r2SCAN gives Au₂Cu₃Sn (space group C2) a density of states within about 0.4 eV of the Fermi level of 0.263 states/eV per atom. r2SCAN gives a neutral Nb vacancy defect (Vac_Nb) (site 3 of 3) in Nb₅Te (space group Cmmm) (24-atom cell) a density of states within about 0.4 eV of the Fermi level of 0.800 states/eV per atom.